DFT results

SrLa2Sn9 [P4/mmm]
functional: r²SCAN
Fermi-level density of states g(EF) in the presence of SOC: 0.57 per eV per atom

monoclinic TiNi₅Pt₆ [C2/m]
functional: r²SCAN
Fermi-level density of states g(EF) in the presence of SOC: 0.95 per eV per atom
cohesive energy Ec including the spin-orbit interaction: 5.20 eV atom⁻¹

monoclinic RbNiNpS₃ [P2₁/m]
functional: r²SCAN+rVV10
Fermi-level density of states g(EF) in the presence of SOC: 0.28 per eV per atom

RbBaAg2Te4 [I4mm]
functional: r²SCAN+rVV10
Fermi-level density of states g(EF) in the presence of SOC: 0.18 per eV per atom